First-principles data

amorphous Si36Ga9As6Se49; r²SCAN+rVV10 (remark: a learned potential made the glass); volumetric mass density: 3.617 g/cm³; Young's modulus of elasticity: 30.1 GPa; average coordination number Z: 3.03; bond length (mean): 2.351 angstrom; formation energy per atom: -0.290 eV per atom
Ni$_{0.5}$W$_{0.28}$B$_{0.22}$ amorphous alloy; r²SCAN (remark: a learned potential made the glass); volumetric mass density: 12.53 g/cm³; average coordination number Z: 11.9; bond length (mean): 2.487 angstrom; formation energy per atom: -0.00697 eV per atom
amorphous Si oxynitride with 40% N; r²SCAN+rVV10 (remark: a learned potential made the glass); volumetric mass density: 2.741 g/cm³; Young's modulus of elasticity: 153 GPa; average cation coordination number: 4.00; bond length (mean): 1.681 angstrom; formation energy per atom: -2.11 eV per atom
Zr$_{0.64}$Y$_{0.2}$Si$_{0.16}$ amorphous alloy; r²SCAN (remark: a learned potential made the glass); volumetric mass density: 5.705 g/cm³; average coordination number Z: 12.1; bond length (mean): 3.214 angstrom; formation energy per atom: -0.176 eV per atom